Calculated properties

Pd₅Ni₄ (space group Immm), ε_[100] = +1%, uniaxial
functional: SevenNet-0 (machine-learned potential)
E_strained − E_unstrained: 0.291 meV per atom
uniaxial stress (+ tensile, − compressive): 0.650 GPa

zinc tantalate (ZnTa₂O₆) (space group P4₂/mnm)
functional: WC
computed band gap Eg: 2.80 eV
experimental value: ZnTa2O6 (Pbcn): band gap 4.36 eV